Computed values

With r2SCAN, we obtain for a Ga atom (bonded to 4 O; 3.15 Å from the defect) at interstitial H (charge +1; as a hydroxyl; nearest metals Ga at 2.4 Å, Zn at 2.6 Å, Ga at 3.2 Å, In at 3.2 Å and Ga at 3.4 Å) in a-InGaZnO4 (low density, 4.75 g/cc) (remark: not checked against measurements; a learned potential made the glass; includes a lasting rearrangement of the glass; without the cell's charged background, about 0.2 eV higher per unit of positive charge; with the core hole its sign may differ) an initial-state Ga 1s core-level binding energy shift relative to the Ga average in the defect-free film of -0.42 eV and an initial-state ΔBE(Ga 1s) vs. the same atom without the defect of 0.11 eV.

With r2SCAN, we obtain for a Ga atom (bonded to 4 O; 3.37 Å from the defect) at an O vacancy (charge 0; the missing O was bonded to 2 Ga and 1 Zn; nearest metals Zn at 1.5 Å, Ga at 1.6 Å, Ga at 2.3 Å, Ga at 2.5 Å and Ga at 3.4 Å) in amorphous In-Ga-Zn oxide (In:Ga:Zn = 2:1:1) (remark: not checked against measurements; a learned potential made the glass; with the core hole its sign may differ) an initial-state Ga 1s core-level binding energy shift relative to the Ga average in the defect-free film of -0.12 eV and an initial-state ΔBE(Ga 1s) vs. the same atom without the defect of 0.01 eV.

With r2SCAN, we obtain for a Ga atom (with a share of the trapped electrons; neighbours O at 1.87, 1.87 and 1.98 Å; nearest metal Ga at 2.60 Å; 1.51 Å from the defect) at an O vacancy (charge 0; the missing O was bonded to 2 Ga and 1 Zn; nearest metals Ga at 1.5 Å, Ga at 1.7 Å, Zn at 2.2 Å, Ga at 3.2 Å and Ga at 3.3 Å) in amorphous gallium-zinc oxide (2:1 Ga:Zn) (remark: not checked against measurements; a learned potential made the glass; with the core hole its sign may differ) an initial-state Ga 1s core-level binding energy shift relative to the Ga average in the defect-free film of 0.19 eV and an initial-state ΔBE(Ga 1s) vs. the same atom without the defect of 0.14 eV.

With r2SCAN, we obtain for a Ga atom (bonded to 5 O; 3.93 Å from the defect) at interstitial H (charge -1; as a hydroxyl; nearest metals In at 2.4 Å, In at 2.5 Å, In at 2.8 Å, In at 2.9 Å and In at 2.9 Å) in amorphous multicomponent oxide with In, Ga and Zn cations in a mole ratio of 4:1:1 (remark: not checked against measurements; a learned potential made the glass; it may ionize in a larger cell; metals trap two of the electrons, and in HSE06 such forms are almost never as stable as charge +1; includes a lasting rearrangement of the glass; without the cell's charged background, about 0.2 eV higher per unit of positive charge; with the core hole its sign may differ) an initial-state Ga 1s core-level binding energy shift relative to the Ga average in the defect-free film of 0.31 eV and an initial-state ΔBE(Ga 1s) vs. the same atom without the defect of 0.06 eV.

With r2SCAN, we obtain for a Ga atom (bonded to 5 O; to 6 O without the defect; 2.23 Å from the defect) at an O vacancy holding two H (charge +2; as one H on metal and a hydroxyl; the missing O was bonded to 4 Ga; nearest metals Ga at 1.8 Å, Ga at 2.1 Å, Ga at 2.2 Å, Ga at 2.4 Å and Ga at 3.3 Å) in non-crystalline Ga2O3 (remark: not checked against measurements; a learned potential made the glass; without the cell's charged background, about 0.2 eV higher per unit of positive charge; with the core hole its sign may differ) an initial-state Ga 1s core-level binding energy shift relative to the Ga average in the defect-free film of 0.10 eV and an initial-state ΔBE(Ga 1s) vs. the same atom without the defect of 0.61 eV.

Calculations on a Ga atom (bonded to 5 O; 3.42 Å from the defect) at an O vacancy holding two H (charge +2; as one H on metal and a hydroxyl; the missing O was bonded to 1 In and 2 Ga; nearest metals In at 2.0 Å, Ga at 2.2 Å, Ga at 2.2 Å, Ga at 3.2 Å and In at 3.3 Å) in amorphous In-Ga oxide (In:Ga = 1:1) with r2SCAN (remark: not checked against measurements; a learned potential made the glass; the structure isn't a minimum in HSE06; without the cell's charged background, about 0.2 eV higher per unit of positive charge; with the core hole its sign may differ) yield an initial-state Ga 1s core-level binding energy shift relative to the Ga average in the defect-free film of -0.07 eV and an initial-state ΔBE(Ga 1s) vs. the same atom without the defect of 0.05 eV.

With r2SCAN, we obtain for a Ga atom (bonded to 4 O; 3.57 Å from the defect) at an O vacancy (charge +2; the missing O was bonded to 2 In and 1 Ga; nearest metals In at 2.4 Å, In at 2.5 Å, Ga at 3.0 Å, In at 3.2 Å and Ga at 3.4 Å) in amorphous indium-gallium oxide (3:1 In:Ga) (remark: not checked against measurements; a learned potential made the glass; without the cell's charged background, about 0.2 eV higher per unit of positive charge; with the core hole its sign may differ) an initial-state Ga 1s core-level binding energy shift relative to the Ga average in the defect-free film of -0.16 eV and an initial-state ΔBE(Ga 1s) vs. the same atom without the defect of 0.03 eV.

With r2SCAN, we obtain for a Ga atom (bonded to 5 O; 2.91 Å from the defect) at interstitial H (charge -1; as H on metal; nearest metals Ga at 1.6 Å, Ga at 2.4 Å, Ga at 2.9 Å, Ga at 3.0 Å and Zn at 3.1 Å) in amorphous gallium-zinc oxide (5:1 Ga:Zn) (remark: not checked against measurements; a learned potential made the glass; usually not the lowest form at this charge; without the cell's charged background, about 0.2 eV higher per unit of positive charge; with the core hole its sign may differ) an initial-state Ga 1s core-level binding energy shift relative to the Ga average in the defect-free film of -0.12 eV and an initial-state ΔBE(Ga 1s) vs. the same atom without the defect of -0.22 eV.